Simulation summary

Task: estimate the DFT (r2SCAN) result for InBr (space group P4mm).
Answer: crystallographic density Dx 5.03 g/cc, energy above the convex hull of competing phases 51 meV atom⁻¹ and cohesive energy of the solid 2.58 eV/atom
Measurements on InBr (orthorhombic, Cmcm) find a density of 4.96 g/cm³ (298 K).

Task: estimate the r2SCAN+rVV10 result for AgHgSI (space group Pmma).
Answer: crystallographic density Dx 6.76 g/cc, energy above the convex hull of competing phases -9 meV atom⁻¹ and cohesive energy of the solid 2.38 eV/atom
Experimentally, AgHgSI (low-temperature orthorhombic) has a density of 6.68 g/cm³ (X-ray density).

Task: estimate the DFT (r2SCAN) result for KBO2 (space group I-42d).
Answer: crystallographic density Dx 3.40 g/cc, energy above the convex hull of competing phases 221 meV atom⁻¹ and cohesive energy of the solid 5.43 eV/atom
Experimentally, KBO2 (R-3c) has a density of 2.3 g/cm³ (298 K).

Task: estimate the DFT (PBE) result for AuBe (space group P213).
Answer: crystallographic density Dx 13.07 g/cc, energy above the convex hull of competing phases -10 meV atom⁻¹, cohesive energy of the solid 3.53 eV/atom and DOS at EF 0.29 per eV per atom

Q: What does DFT (r2SCAN) give for KBa2Nb3O10 (space group Amm2)?
A: The crystallographic density Dx is 5.42 g/cc and the cohesive energy of the solid is 6.33 eV/atom.

Task: estimate the r2SCAN+U+rVV10 result for MnFeO3 (space group P-1).
Answer: crystallographic density Dx 5.21 g/cc and energy above the convex hull of competing phases 18 meV atom⁻¹
Experiment gives MnFeO3 (bixbyite, Ia-3) a density of 5.032 g/cm³ (X-ray).

Task: estimate the DFT (r2SCAN) result for KAgTe2 (space group P4/nmm).
Answer: crystallographic density Dx 5.28 g/cc, energy above the convex hull of competing phases 10 meV atom⁻¹, cohesive energy of the solid 2.65 eV/atom and DOS at EF 0.40 per eV per atom

Task: estimate the r2SCAN+rVV10 result for TaSiICl7 (space group Pm).
Answer: crystallographic density Dx 3.29 g/cc and cohesive energy of the solid 3.78 eV/atom

Task: estimate the r2SCAN+rVV10 result for GdBiSe3 (space group R3c).
Answer: crystallographic density Dx 6.66 g/cc, energy above the convex hull of competing phases 70 meV atom⁻¹ and cohesive energy of the solid 4.22 eV/atom

Task: estimate the DFT (PBE) result for CsMn2F6 (space group Fd-3m).
Answer: crystallographic density Dx 3.85 g/cc, energy above the convex hull of competing phases -36 meV atom⁻¹, cohesive energy of the solid 4.29 eV/atom and DOS at EF 0.20 per eV per atom

Q: What does DFT (r2SCAN) give for Pb2CdWO6 (space group Pc)?
A: The crystallographic density Dx is 9.35 g/cc, the energy above the convex hull of competing phases is 6 meV atom⁻¹ and the cohesive energy of the solid is 4.92 eV/atom.

Q: What does DFT (PBEsol) give for ErTmN2 (space group R-3m)?
A: The crystallographic density Dx is 11.14 g/cc and the DOS at EF is 0.01 per eV per atom.